First-principles data

crystal	space group	system	functional	result
TlIO4	I4_1/a, #88	neutral V_{O}, 24-atom simulation cell	HSE06	calculated maximum bandgap in the neighbourhood of the Fermi energy 2.950 eV; calculated gap between the highest occupied and lowest unoccupied levels 2.950 eV
BaYPt2P2	P-3m1, #164	-	PBEsol	elastic stiffness constant C33 133.8 GPa; elastic stiffness constant C44 39.75 GPa; Poisson's ratio (Hill) 0.320; longitudinal sound speed in the polycrystalline material 4.308 km s⁻¹; transverse sound velocity v_t of the polycrystalline aggregate 2.215 km s⁻¹; elastic-constant Debye temperature T_D 267.9 K
Hf2Ni3CuAl2	P3m1	(11-20) surface, 6.1 Å film	r2SCAN	D(E) averaged from about 0.2 eV below to about 0.2 eV above E_F 0.794 states/eV per atom
(1 1 0) Pt3Ni surface	Pmmm, #47	6.6 Å thick	HSE12	calculated band gap 0.00 eV
Pd3AgZn	C2/m	(001) surface, 14.1 Å film	PBEsol	WF 4.57 eV
Ag2GaAl4	R-3m, #166	-	rMS-RPBEl	D(E) averaged from about 0.4 eV below to about 0.4 eV above E_F 0.307 states/eV per atom
(0 1 0) La3Au4Sn2 surface	C2/m, #12	7.0 Å thick	PBEsol	D(E) averaged from about 0.2 eV below to about 0.2 eV above E_F 0.580 states/eV per atom
(1 0 0) BaMgCuAs2 surface	I-4m2, #119	4.2 Å thick	r2SCAN	WF 3.98 eV
TiCl2	C2/m	sheet, 1 layer	r²SCAN+D3(BJ)	energy of cleavage 0.29 J m-2
(1 1 0) ScHfAg4 surface	P4/mmm, #123	9.9 Å thick	LDA	D(E) averaged from about 0.2 eV below to about 0.2 eV above E_F 0.714 states/eV per atom
B-Ta2O5	-	Cd_{Ta}, 1-in-8 replacement	PBEsol	total spin moment per cell 3 μ_B; largest on-site spin moment 0.893 μ_B
(0 0 1) K2VBr6 surface	C2/m, #12	11.8 Å thick	r2SCAN	largest on-site spin moment 1.082 μ_B
NbNi2	Fd-3m, #227	Mn_{Ni}, 1-in-16 replacement	HSE06	D(E) averaged from about 0.4 eV below to about 0.4 eV above E_F 0.665 states/eV per atom; DOS spin polarization near E_F 0.02 %; total spin moment per cell 18.22 μ_B; largest on-site spin moment 3.686 μ_B
VNbO4	C2/c, #15	-	r2SCAN	largest on-site spin moment 1.538 μ_B
Pt3NiSe8	R-3m	Co substituting for Pt, 1 in 12	PBEsol	D(E) averaged from about 0.4 eV below to about 0.4 eV above E_F 0.304 states/eV per atom
β-Sr2SiO4	P2_1/c, #14	Ru_{Si}, 1-in-4 replacement	r2SCAN	ΔE_sub 8.31 eV